Simulation summary

Compound & Case & Functional & Remark & Site spin magnetisation (Voronoi-cell integration) [electrons] \\
\hline
m-hafnium oxide & Sc_Hf–Cu_i, charge -1, spin 1/2, about C1 symmetry, nucleus: Hf with 7 O at 2.03 to 2.28 Å, 4.35 Å from the atom with the most spin & DD-PBE0 on HSE06 geometries & this charge is never the stable one & 0.018 \\